Computed values

We ran HSE on CsK2TlI4 [No. 10] and found that its calculated min. direct gap is 4.31 eV, its bandgap calculated with spin–orbit coupling (SOC) is 3.82 eV and its calculated E_g^dir (with SOC) is 3.88 eV.